Calculated properties

a-InGaZnO4, Ga atom (with a share of the trapped electrons; neighbours O at 1.88, 1.93 and 1.97 Å; nearest metal Ga at 3.12 Å; 1.76 Å from the defect) at an O vacancy (charge 0; the missing O was bonded to 1 In and 3 Ga; nearest metals Ga at 1.8 Å, Ga at 2.3 Å, Ga at 2.3 Å, In at 2.4 Å and Ga at 3.6 Å) / r2SCAN (remark: not checked against measurements; a learned potential made the glass; it may ionize in a larger cell; with the core hole its sign may differ) / initial-state gallium 1s core-electron binding energy minus its mean value in the film without defects: -0.20 eV / Ga 1s binding energy shift without final-state effects, relative to the same atom in the absence of the defect: -0.31 eV